Computed values

wolframite nickel tungsten oxide, (010) facet, 5.6 Å thick film by vdW-DF (remark: not the ground state) => largest local magnetic moment (spin contribution) 1.574 μB